DFT results

[r2SCAN+U] LiPbNpCl6 in P-31c: electrons per atom (filled shells, Cl 3p) = 5.5, band centre from the valence band top (filled shells, Cl 3p) = -3.22 eV